{"formula": "Mg2TiIn4", "sg": "I4/mmm", "xc": "DFT-r2SCAN", "modulus of rigidity (G) [GPa]": 35.8, "Young's modulus (Y) [GPa]": 89.9, "Poisson coefficient": 0.26, "ρ [g/cm³]": 5.80, "bulk modulus B [GPa]": 61.5, "universal elastic anisotropy index": 1.4}
{"formula": "Lu(SeO3)F", "sg": "P21/m", "xc": "DFT-r2SCAN", "average QTAIM charge of Lu [e]": 2.33, "average QTAIM charge of Se [e]": 2.11, "average QTAIM charge of O [e]": -1.21, "average QTAIM charge of F [e]": -0.81}
{"formula": "Fe3(O2)4(PO4)2", "sg": "P-1", "xc": "r2SCAN+U+rVV10 shifted to the HSE06 gap", "refractive index (589 nm, 21° from c)": 1.67, "refractive index for 589 nm light polarised at an angle of 15° to the a-axis": 1.69, "n(589 nm) at 42° from the b axis": 1.89}
{"formula": "TiMoGe", "sg": "Pmmn", "xc": "DFT-r2SCAN", "mean atoms-in-molecules (AIM) basin volume for Ti [Å^3]": 11.2, "mean atoms-in-molecules (AIM) basin volume for Mo [Å^3]": 15.9, "mean atoms-in-molecules (AIM) basin volume for Ge [Å^3]": 20.4}